First-principles data

VTaSi2 (vanadium tantalum silicide) (space group No. 166); MACE-MPA-0 (machine-learned potential) (remark: without LO-TO splitting); highest zone-center phonon: 342 cm⁻¹
Nb3MoO8 (space group Cmmm); r2SCAN (remark: doubtful: the cells may be in different spin or electronic states, so their differences needn't come from the stated change); magnetic moment: 0.2 μB per atom
CHfN2Zr2 (space group No. 44); PBE; volume: 12 Å³ per atom
Hg6S5Se (space group C2/m); PBE (remark: doubtful); density of states within about 0.4 eV of the Fermi level: 0.343 states/eV per atom
InGaAl2P4 (indium gallium aluminum phosphide) (space group No. 160), +1.5% [0001] uniaxial strain; PET-OMat-S+D3(BJ) (machine-learned potential); energy relative to the unstrained cell: 2.021 meV/atom; uniaxial stress, positive in tension: 2.069 GPa
Cd3HgS2Se2 (space group Pmm2); PBE+D3(BJ); lowest optical phonon at the zone centre (negative if imaginary): 24.24 cm⁻¹
Hf3ZrC4 (hafnium zirconium carbide) (space group No. 65); PET-MAD-S 1.6 (machine-learned potential); volume: 13 Å³ per atom
Cd2SeTe (space group P-6m2), at 6 GPa; r2SCAN; density of states within about 0.2 eV of the Fermi level: 0.103 states/eV per atom
Ti3AlN (space group Pm-3m), +3% uniaxial strain along [110]; HSE06; computed band gap: 0.0 eV
intermetallic AuAgZn6 (space group No. 166), 7.5 GPa; LDA; computed band gap: 0.0 eV
Ge2Hf3O16Zr3 (space group No. 5); LAK; computed smallest direct gap: 4.902 eV
Fe2CoNi (space group P2/m), -0.8% biaxial strain in the (100) plane; PBE; longest distance from Co to its first shell of neighbours: 2.464 Å; strain normal to the (100) plane: 0.460 %
Ge3Si2Sn (space group No. 119), +1.5% (001) biaxial strain; r2SCAN; computed band gap: 0.4 eV
Al3As2P (space group No. 119); PBE; bulk modulus: 72 GPa
zinc blende copper(I) bromide, +3% (001) biaxial strain; GFN1-xTB (tight binding); energy relative to the unstrained cell: 4.694 meV/atom; mean in-plane stress, positive in tension: 1.028 GPa
NaLiTa2O6 (sodium lithium tantalum oxide) (space group No. 146), -4.5% strain along the [11-20] axis, no transverse cell relaxation; PBEsol; computed band gap: 3.3 eV